Calculated properties

## mercury titanium oxide HgTiO3 (space group R-3, #148)
r2SCANh results
remark: without LO-TO splitting
highest optical phonon frequency at Γ: 682 cm⁻¹

## Ru3OsGa4Al4 intermetallic (space group P4mm, #99)
DFT (r2SCAN) results
bulk modulus B0: 188 GPa